Computed values

With r2SCAN+rVV10, we obtain for C2H8CuMoN2O4 (P21/c) an electrons per atom (filled shells, Mo 4d) of 3.5, a band centre from the valence band top (filled shells, Mo 4d) of -4.63 eV, an electrons per atom (filled shells, C 2p) of 2.9, a band centre from the valence band top (filled shells, C 2p) of -5.73 eV, an electrons per atom (filled shells, O 2p) of 4.8 and a band centre from the valence band top (filled shells, O 2p) of -3.10 eV.
Calculations on ScTiGa₆ (P4/mmm, No. 123) with DFT-r2SCAN yield an electrons per atom (filled shells, Ga 4p) of 2.1 and a band centre from the Fermi level (filled shells, Ga 4p) of -4.34 eV.
With DFT-r2SCAN, we obtain for La₂Co₂Ge₂C (C2/m, No. 12) an electrons per atom (filled shells, La 5d) of 2.1, an electrons per atom (filled shells, La 4f) of 0.2, a band centre from the Fermi level (filled shells, La 4f) of -1.96 eV, an electrons per atom (filled shells, Co 3d) of 7.8, a band centre from the Fermi level (filled shells, Co 3d) of -2.39 eV and an electrons per atom (filled shells, Ge 4s) of 1.4.
Calculations on Cd₂SnGeAs₄ (I-4, No. 82) with r2SCAN+rVV10 yield an electrons per atom (filled shells, Cd 4d) of 10, a band centre from the valence band top (filled shells, Cd 4d) of -8.59 eV, an electrons per atom (filled shells, Sn 5s) of 1.3, a band centre from the valence band top (filled shells, Sn 5s) of -8.09 eV, an electrons per atom (filled shells, Sn 5p) of 2.2 and an electrons per atom (filled shells, Ge 4s) of 1.3.
With DFT-r2SCAN, we obtain for Sb₂(HPO₃)₃ (P-1, No. 2) an electrons per atom (filled shells, P 3p) of 1.5, a band centre from the valence band top (filled shells, P 3p) of -5.94 eV, an electrons per atom (filled shells, O 2p) of 5.0 and a band centre from the valence band top (filled shells, O 2p) of -3.47 eV.
Calculations on Mg₈Ir₂Pt (Immm, No. 71) with DFT-r2SCAN yield an electrons per atom (filled shells, Ir 5d) of 8.8, a band centre from the Fermi level (filled shells, Ir 5d) of -2.27 eV, an electrons per atom (filled shells, Pt 5d) of 9.5 and a band centre from the Fermi level (filled shells, Pt 5d) of -3.42 eV.
With r2SCAN+rVV10, we obtain for C11H8ClN5O7 (P-1) an electrons per atom (filled shells, N 2p) of 2.6, a band centre from the valence band top (filled shells, N 2p) of -7.26 eV, an electrons per atom (filled shells, Cl 3p) of 5.0 and a band centre from the valence band top (filled shells, Cl 3p) of -3.92 eV.
Calculations on Sc₃Zr₃RuTe₂ (P-62m, No. 189) with DFT-r2SCAN yield an electrons per atom (filled shells, Te 5s) of 1.6, a band centre from the Fermi level (filled shells, Te 5s) of -13.20 eV, an electrons per atom (filled shells, Te 5p) of 4.3 and a band centre from the Fermi level (filled shells, Te 5p) of -5.13 eV.
Calculations on TiVB₄ (Immm, No. 71) with DFT-r2SCAN yield an electrons per atom (filled shells, Ti 3d) of 2.9, a band centre from the Fermi level (filled shells, Ti 3d) of -3.72 eV, an electrons per atom (filled shells, V 3d) of 3.9, a band centre from the Fermi level (filled shells, V 3d) of -3.17 eV, an electrons per atom (filled shells, B 2p) of 2.6 and a band centre from the Fermi level (filled shells, B 2p) of -5.83 eV.
With DFT-r2SCAN, we obtain for Ag₄InGa₂ (Cmmm, No. 65) an electrons per atom (filled shells, Ga 4s) of 1.4, a band centre from the Fermi level (filled shells, Ga 4s) of -6.30 eV, an electrons per atom (filled shells, Ga 4p) of 2.3 and a band centre from the Fermi level (filled shells, Ga 4p) of -3.36 eV.
Calculations on Sc₄Nb₂C₃Bi₃ (C2/c, No. 15) with DFT-r2SCAN yield an electrons per atom (filled shells, Sc 3d) of 1.9, an electrons per atom (filled shells, Nb 4d) of 4.1, a band centre from the Fermi level (filled shells, Nb 4d) of -2.92 eV, an electrons per atom (filled shells, C 2p) of 3.4, a band centre from the Fermi level (filled shells, C 2p) of -3.30 eV and an electrons per atom (filled shells, Bi 6s) of 1.7.
Calculations on AgB4O6F (C2) with DFT-r2SCAN yield an electrons per atom (filled shells, Ag 4d) of 10, a band centre from the valence band top (filled shells, Ag 4d) of -0.61 eV, an electrons per atom (filled shells, B 2p) of 1.1, a band centre from the valence band top (filled shells, B 2p) of -6.18 eV, an electrons per atom (filled shells, O 2p) of 4.9 and a band centre from the valence band top (filled shells, O 2p) of -4.32 eV.
With DFT-r2SCAN, we obtain for VWMo (C2/m) an electrons per atom (filled shells, V 3d) of 3.9, a band centre from the Fermi level (filled shells, V 3d) of -1.72 eV, an electrons per atom (filled shells, W 5d) of 5.0, a band centre from the Fermi level (filled shells, W 5d) of -2.57 eV, an electrons per atom (filled shells, Mo 4d) of 5.3 and a band centre from the Fermi level (filled shells, Mo 4d) of -2.50 eV.
With r2SCAN+rVV10, we obtain for C₁₅H₁₅N₅O₄ (P-1, No. 2) an electrons per atom (filled shells, N 2p) of 3.0 and a band centre from the valence band top (filled shells, N 2p) of -5.83 eV.
Calculations on Ba3LaScS6 (R-3c) with r2SCAN+rVV10 yield an electrons per atom (filled shells, S 3p) of 5.1 and a band centre from the valence band top (filled shells, S 3p) of -1.40 eV.
With DFT-r2SCAN, we obtain for YNiIr₂Al₄ (R-3m, No. 166) an electrons per atom (filled shells, Y 4d) of 2.1, a band centre from the Fermi level (filled shells, Y 4d) of -2.02 eV, an electrons per atom (filled shells, Ni 3d) of 8.9, a band centre from the Fermi level (filled shells, Ni 3d) of -2.58 eV, an electrons per atom (filled shells, Ir 5d) of 8.2 and a band centre from the Fermi level (filled shells, Ir 5d) of -3.42 eV.
With r2SCAN+rVV10, we obtain for HfVSe₄ (C2/m, No. 12) an electrons per atom (filled shells, Hf 5d) of 2.8, an electrons per atom (filled shells, V 3d) of 3.7, a band centre from the Fermi level (filled shells, V 3d) of -2.06 eV, an electrons per atom (filled shells, Se 4p) of 4.4 and a band centre from the Fermi level (filled shells, Se 4p) of -2.68 eV.
With DFT-r2SCAN, we obtain for SrLa₂Ag₃ (P4/mmm, No. 123) an electrons per atom (filled shells, La 5d) of 2.4, a band centre from the Fermi level (filled shells, La 5d) of -1.69 eV, an electrons per atom (filled shells, La 4f) of 0.1, a band centre from the Fermi level (filled shells, La 4f) of -1.58 eV, an electrons per atom (filled shells, Ag 4d) of 9.8 and a band centre from the Fermi level (filled shells, Ag 4d) of -4.99 eV.
With DFT-r2SCAN, we obtain for TiVMoAl (F-43m, No. 216) an electrons per atom (filled shells, Al 3p) of 2.5 and a band centre from the Fermi level (filled shells, Al 3p) of -2.85 eV.
With DFT-r2SCAN, we obtain for ErNiGa₂ (Cmcm, No. 63) an electrons per atom (filled shells, Ga 4p) of 2.3 and a band centre from the Fermi level (filled shells, Ga 4p) of -3.03 eV.
Calculations on LaPdAlN (P4/nmm, No. 129) with DFT-r2SCAN yield an electrons per atom (filled shells, Al 3p) of 1.7, a band centre from the Fermi level (filled shells, Al 3p) of -3.22 eV, an electrons per atom (filled shells, N 2p) of 4.1 and a band centre from the Fermi level (filled shells, N 2p) of -3.32 eV.
With DFT-r2SCAN, we obtain for Hf₄CoNiAs₂ (Pm, No. 6) an electrons per atom (filled shells, Hf 5d) of 3.1, a band centre from the Fermi level (filled shells, Hf 5d) of -2.41 eV, an electrons per atom (filled shells, Co 3d) of 7.8, a band centre from the Fermi level (filled shells, Co 3d) of -2.07 eV, an electrons per atom (filled shells, Ni 3d) of 8.8 and a band centre from the Fermi level (filled shells, Ni 3d) of -2.45 eV.
With DFT-r2SCAN, we obtain for hcp aluminum an electrons per atom (filled shells, Al 3p) of 2.0 and a band centre from the Fermi level (filled shells, Al 3p) of -4.56 eV.
With DFT-r2SCAN, we obtain for Mg₄Al₃ (P6/mmm, No. 191) an electrons per atom (filled shells, Al 3p) of 2.8 and a band centre from the Fermi level (filled shells, Al 3p) of -3.54 eV.
Calculations on Ru₅Al₄Ge (P4/mmm, No. 123) with DFT-r2SCAN yield an electrons per atom (filled shells, Ru 4d) of 7.6, a band centre from the Fermi level (filled shells, Ru 4d) of -2.21 eV, an electrons per atom (filled shells, Al 3p) of 2.0, a band centre from the Fermi level (filled shells, Al 3p) of -3.75 eV, an electrons per atom (filled shells, Ge 4s) of 1.2 and a band centre from the Fermi level (filled shells, Ge 4s) of -10.02 eV.
With DFT-r2SCAN, we obtain for YbIrSi (Pnma, No. 62) an electrons per atom (filled shells, Si 3p) of 2.7 and a band centre from the Fermi level (filled shells, Si 3p) of -3.74 eV.
Calculations on C₁₆H₁₆N₂S₂ (P-1, No. 2) with r2SCAN+rVV10 yield an electrons per atom (filled shells, S 3p) of 4.4 and a band centre from the valence band top (filled shells, S 3p) of -1.27 eV.
Calculations on NaTlPb₂Br₆ (R3, No. 146) with r2SCAN+rVV10 yield an electrons per atom (filled shells, Tl 6s) of 2.0, a band centre from the valence band top (filled shells, Tl 6s) of -3.58 eV, an electrons per atom (filled shells, Tl 6p) of 0.8, an electrons per atom (filled shells, Pb 6s) of 2.0, a band centre from the valence band top (filled shells, Pb 6s) of -6.73 eV and an electrons per atom (filled shells, Pb 6p) of 1.4.
With DFT-r2SCAN, we obtain for BaCuAlGe₂ (I-4m2, No. 119) an electrons per atom (filled shells, Ge 4s) of 1.4, a band centre from the Fermi level (filled shells, Ge 4s) of -9.01 eV, an electrons per atom (filled shells, Ge 4p) of 3.4 and a band centre from the Fermi level (filled shells, Ge 4p) of -3.19 eV.
With DFT-r2SCAN, we obtain for silver hydrogen phosphate (Ag₂HPO₄) (P3₁12, No. 151) an electrons per atom (filled shells, Ag 4d) of 9.9, a band centre from the valence band top (filled shells, Ag 4d) of -1.91 eV, an electrons per atom (filled shells, H 1s) of 0.4, a band centre from the valence band top (filled shells, H 1s) of -8.91 eV, an electrons per atom (filled shells, P 3p) of 1.1 and a band centre from the valence band top (filled shells, P 3p) of -6.25 eV.
Calculations on CeMn₂Ge₄O₁₂ (P4/nbm, No. 125) with r2SCAN+U yield an electrons per atom (filled shells, Ce 5d) of 1.4, a band centre from the valence band top (filled shells, Ce 5d) of -4.63 eV, an electrons per atom (filled shells, Ce 4f) of 0.8, a band centre from the valence band top (filled shells, Ce 4f) of -2.89 eV, an electrons per atom (filled shells, Mn 3d) of 5.1 and a band centre from the valence band top (filled shells, Mn 3d) of -2.50 eV.
With DFT-r2SCAN, we obtain for K₄P₄O₁₂·2H₂O (P-1, No. 2) an electrons per atom (filled shells, O 2p) of 5.0 and a band centre from the valence band top (filled shells, O 2p) of -2.44 eV.